Cu8Se3O (F-43m) / MACE-MPA-0+D3(BJ) (machine-learned potential) (remark: doubtful: the cell and its end members may not have kept one structure) / energy relative to the composition-weighted average of Cu2O and Cu2Se in their Pn-3m forms 90.61 meV atom⁻¹
Cu8SeO3 (F-43m) / r2SCAN0 (remark: doubtful: the cell and its end members may not have kept one structure) / energy relative to the composition-weighted average of Cu2O and Cu2Se in their Pn-3m forms 104.5 meV atom⁻¹
Cu4SeO (P-43m) / r2SCAN meta-GGA (remark: doubtful: the cell and its end members may not have kept one structure) / energy relative to the composition-weighted average of Cu2O and Cu2Se in their Pn-3m forms -2.643 meV atom⁻¹